First-principles data

With LAK on r²SCAN geometries, we obtain for an O atom (bonded to 2 In, 1 Ga and 1 Zn; 2.27 Å from the defect) at interstitial H (charge -1; as a hydroxyl; nearest metals Zn at 2.4 Å, Ga at 2.5 Å, In at 2.5 Å, In at 2.8 Å and Ga at 3.2 Å) in reduced-density amorphous InGaZnO4 (ρ = 5.53 g cm⁻³) (remark: such values missed their lab check; a learned potential made the glass; metals trap two of the electrons, and in HSE06 such forms are almost never as stable as charge +1; includes a lasting rearrangement of the glass) a C_Q(¹⁷O) of 3.18 MHz.
With r²SCAN, we obtain for LuCuSb2 in P4/nmm (r2SCAN lattice parameters and atomic positions) a ballistic conductance per unit area across the (001) plane of 0.221 ×10¹⁵ S/m², a ballistic conductance per unit area across the (100) plane of 0.504 ×10¹⁵ S/m², a ballistic conductance per unit area across the (110) plane of 0.445 ×10¹⁵ S/m², a ballistic conductance per unit area across the (101) plane of 0.473 ×10¹⁵ S/m² and a ballistic conductance per unit area across the (111) plane of 0.432 ×10¹⁵ S/m².
Calculations on the NH2* + O* -> NH* + OH* step on the Si-terminated tetragonal MoSi2(112) slab with rev-vdW-DF2 (remark: a much lower path may exist) yield a length of the breaking N-H bond in the transition state of 1.25 Å, a r(H···O) of the newly forming bond in the transition structure of 1.30 Å, an absolute value of the transition-state imaginary frequency, frozen slab of 1056 cm-1, a net Bader charge of the adsorbate at the transition state of -2.22 e and a zero-point vibrational energy correction to the forward reaction barrier of -0.10 eV.
Calculations on SiCl2I2* → SiCl2I* + I* on Ru/Si-terminated RuSi(110) with the CsCl structure with harmonic transition-state theory on rev-vdW-DF2 (remark: this method missed its lab check on barriers; it probably has a faster way to split) yield a decadic logarithm of the forward rate coefficient in s⁻¹ at 200 °C of 11.9, a decadic logarithm of the forward rate coefficient in s⁻¹ at 300 °C of 12.1, a decadic logarithm of the forward rate coefficient in s⁻¹ at 400 °C of 12.3, a log10 of the reverse reaction rate per site in s⁻¹ at unit coverages and 300 °C of -3.7 and a log10 of the reactive sticking coefficient at 300 °C of 0.0.
With PBEsol on rescaled r²SCAN geometries (VASP), we obtain for Bi on As's site at the intrinsic stacking fault on (111) in GaAs in F-43m (charge 0, relative to its site in the bulk) (remark: not checked against measurements) a site energy E_site in hexagonal (ABA) stacking at a distance of 0.4 Å from the central plane of the fault in the anion-face direction of -0.031 eV and a site energy ΔE in a hexagonal (h) stacking environment, 2.9 Å from the centre of the planar defect towards the cation-terminated face of -0.025 eV.
Calculations on the reaction MoCpN(CO)* → MoCpN* + CO* on Mo(110) with harmonic transition-state theory on rev-vdW-DF2 (remark: this method missed its lab check on barriers) yield a decadic logarithm of the forward rate coefficient in s⁻¹ at 200 °C of 4.5, a decadic logarithm of the forward rate coefficient in s⁻¹ at 300 °C of 6.0, a decadic logarithm of the forward rate coefficient in s⁻¹ at 400 °C of 7.1 and a log10 of the reverse reaction rate per site in s⁻¹ at unit coverages and 300 °C of 11.0.
Calculations on the isolated neutral Ni–Rb diatomic system (zero of energy at infinitely separated atoms, lowest electronic state obtained) with scalar-relativistic ωB97M-V (remark: not checked against measurements) yield an interatomic potential at 2 Å of 0.777 eV, an interatomic potential at 2.2 Å of -0.183 eV and an interatomic potential at 2.4 Å of -0.829 eV.
With transition-state theory on ωB97M-V//r²SCAN+rVV10, we obtain for GaCl3 adsorbed on a full inhibitor layer of (dimethylamino)trimethylsilane (bound by SiMe3(NMe2) + H* → SiC3H9* + C2H7N; 2.7 per nm²), less one molecule per cell, on amorphous Al2O3 with 7.2 OH/nm² (in-plane cell area 1.11 nm²) (remark: not checked against measurements; one patch of a glass that a learned potential made; the slab has a lower form; with estimated vibrations) an Arrhenius activation energy of molecular desorption at 250 °C of 2.10 eV, a log10 of the first-order rate constant for molecular desorption in s⁻¹ at 150 °C of -6.6, a log10 of the first-order rate constant for molecular desorption in s⁻¹ at 250 °C of -1.8 and a log10 of the first-order rate constant for molecular desorption in s⁻¹ at 350 °C of 1.5.
Calculations on the complexation equilibrium [Fe(H2O)6]²⁺ + F⁻ ⇌ [FeF(H2O)5]⁺ + H2O in water with ωB97M-V/C-PCM//B3LYP-D4 with no outer waters (remark: the same calculation in ωB97M-V/SMD missed its lab check) yield a log10 of the complex formation constant at 25 °C of 16.9.
Calculations on the reaction Si-CH3 + H2 → Si-H + CH4 of one molecule with one Si-CH3 bond in amorphous organosilicate dielectric (SiCOH) averaging 0.67 methyl groups per silicon atom (simulated as Si27C18O45H54) (single representative site, Si-C length 1.83 Å, attacked Si coordination 3 O + 1 C, leaving C coordination 3 H + 1 Si, angles at C of 109, 110 and 113 deg to the bond, intact molecule beside it) with r²SCAN+rVV10 (remark: the glass is a bond-switching model) yield a Si–C distance (attacked atom to leaving atom) of 1.83 Å, a separation between the Si under attack and the incoming molecule's attacking H of 4.32 Å, an internuclear distance r between the attacking and transferred H atoms of the molecule of 0.75 Å and a distance between the leaving C and the transferred H of 3.36 Å.
Calculations on an In atom (bonded to 5 O; to 6 O without the defect; 2.84 Å from the defect) at an O vacancy holding one H (charge +1; as H on metal; the missing O was bonded to 3 In and 1 Zn; nearest metals In at 2.1 Å, In at 2.2 Å, Zn at 2.4 Å, In at 2.8 Å and In at 3.4 Å) in a-InGaZnO (In:Ga:Zn = 10:1:1) with HSE06 on r²SCAN geometries (remark: such values missed their lab check, which had only other elements; a learned potential made the glass) yield an indium-115 quadrupolar coupling C_Q of -337 MHz.
With optB88-vdW//r²SCAN+rVV10, we obtain for the reaction [C4H7O2]* + HfCl4 → Cl* + [C4H7O2]HfCl3* at a full inhibitor layer of butanoic acid (bound by nPrCOOH → C4H7O2* + ½ H2; 6.3 per nm²) on bare Ru(0001) (1.57 nm² cell) (remark: not checked against measurements; from a constrained structure, not a true saddle) an ETS relative to the separated reactants of 3.73 eV and an activation energy from the adsorbed state of 4.19 eV.
With r²SCAN + T-matrix and Boltzmann transport, we obtain for O on C's site in 4H-SiC in P63mc (4H polytype, hexagonal (h) C site, neutral, O relaxed off the site, 1e20 defects/cm³, averaged over directions) (remark: this method missed its lab check; rough, as a distortion around the defect is nearly unstable) a relative lowering of the 300 K lattice thermal conductivity of 73 % and a 300 K thermal resistivity rise due to defects of 6.3 m K/kW.
With ωB97M(2)//PBE0-D3(BJ), we obtain for the gas-phase reaction Ru(EtCp)(dmpd) + H2 → Ru(EtCp)H + Hdmpd (dmpd: 2,4-dimethylpentadienyl) (remark: not checked against measurements; the saddle lies below the separated products; oxidative addition wasn't searched) an apparent enthalpy barrier of the single step at 298 K, relative to infinitely separated reactants of 200.0 kJ/mol.
Calculations on the removal of one surface atom as SiF4(g) on β-Si3N4(0001) with 6.0 NH2 and 6.0 NH per nm², after replacing 6.0 NH2 per nm² by F (1.50 nm² slab cell) with rev-vdW-DF2//r²SCAN+rVV10 (remark: not checked against measurements; an upper bound) yield an E_removal (easiest site found, any ligands from the surface) of 8.10 eV.
With harmonic transition-state theory on rev-vdW-DF2, we obtain for AlCl3* + CuCl* → AlCl4* + Cu* on θ-CuAl2(001) (Al termination) (remark: this method missed its lab check on barriers; the surface itself rearranges) a log10 of the forward rate constant in site⁻¹ s⁻¹ at 200 °C and unit coverages of 5.7, a log10 of the forward rate constant in site⁻¹ s⁻¹ at 300 °C and unit coverages of 6.8, a log10 of the forward rate constant in site⁻¹ s⁻¹ at 400 °C and unit coverages of 7.6 and a log10 of the reverse reaction rate per site in s⁻¹ at unit coverages and 300 °C of 7.9.